Compound, Symmetry, System, Method, Remark, Result
Ba2 Ni1 O6 Sb1, "Fm-3m, No. 225", -, optB88-vdW, -, electronic density of states near the Fermi level (within about 0.4 eV) 0.600 states/eV per atom
Ba3 O9 Sc4, "R-3m, No. 166", -, HSE06, -, formation enthalpy -3.37 eV atom⁻¹
Ni3 W1(0001) slab, "P63/mmc, No. 194", t_film = 6.3 Å, PBEsol, -, work function Φ 5.16 eV
Ba2 O6 Ru1 Ti1, "Fm-3m, No. 225", "neutral vacant ruthenium site (VRu), periodic cell with 40 atoms", PBEsol, "doubtful: the average over energy may be far from the value at the Fermi level itself, and can even change the other way", electronic density of states near the Fermi level (within about 0.4 eV) 0.505 states/eV per atom
Sn3Si5C3Ge5, Pm, -, PBEsol, -, electronic density of states near the Fermi level (within about 0.4 eV) 0.106 states/eV per atom
Cu7 Pt3, "C2/m, No. 12", -, r²SCAN, -, a 13.36 Å; b lattice parameter 3.751 Å; unit-cell edge length c 5.217 Å; volumetric mass density 13.45 g/cm³; ⟨dNN⟩ 2.567 Å; lattice angle β of the conventional cell 103.3 deg
La1 O6 Sc1 Y2(010) slab, "Cm, No. 8", t_film = 5.6 Å, vdW-DF-C09, -, ionization energy 4.09 eV
rhombohedral LAO, "R-3c, No. 167", "tantalum dopant on a lanthanum site (TaLa), 1/8 substitution", PET-OMat-S (machine-learned potential), -, substitution energy 6.42 eV
CrBO4, I-4, -, HSE06, -, theoretical E_LUMO − E_HOMO 2.438 eV; highest spin magnetic moment among all atomic sites 1.031 Bohr magnetons
Sn1 Ti3, "Pm-3m, No. 221", "arsenic dopant on a tin site (AsSn), 1/8 substitution", HSE06, -, electronic density of states near the Fermi level (within about 0.4 eV) 0.890 states/eV per atom
ScIn3GaN5, Imm2, -, r2SCANh, -, theoretical largest spacing between adjacent energy levels near the Fermi level 1.294 eV; theoretical E_LUMO − E_HOMO 1.294 eV
MgAg2Zn, P4/mmm, -, PBEsol, -, a 4.331 Å; unit-cell edge length c 3.470 Å; volumetric mass density 7.792 g/cm³; ⟨dNN⟩ 2.775 Å; average distance d_avg from Ag to the 12 nearest atoms 2.871 Å